First-principles data

Formula  Space group  Case  Theory  Remark  Result
cubic Ra2YAsO6  No. 225  -  PET-MAD-S 1.6 (machine-learned potential)  -  average volume per atom 14 Å^3/atom
trigonal HfZrTiS6  No. 156  uniaxial ε_[11-20] = +1.5%, ε⊥ = 0  r²SCAN+D3(BJ)  without LO-TO splitting  maximum zone-center phonon frequency (no LO-TO splitting) 363 cm-1
hexagonal CsCdP  No. 194  -  DFT-r2SCAN  -  enthalpy of formation -0.5 eV per atom
trigonal MgCd2S2Te  No. 156  -  DFT-PBEsol  without LO-TO splitting  maximum zone-center phonon frequency (no LO-TO splitting) 298 cm-1
rhombohedral Sc6TeSe12  No. 148  -  DFT-r2SCAN  -  calculated density 4.806 g cm⁻³; mean NN distance 2.705 Å; cell length a 11.98 Å; cell parameter along the c axis 11.22 Å; mean first-shell distance at the Se site 2.742 Å
tetragonal Pb4CdS5  No. 87  -  TASK  -  electron band mass 0.26 m_e
monoclinic Ag2InGaSe2Te2  No. 5  -  PET-MAD-S 1.6 (machine-learned potential)  -  average volume per atom 29 Å^3/atom
tetragonal CsRbLi2S2  No. 99  -  r²SCAN+D3(BJ)  doubtful  electron band mass 0.67 m_e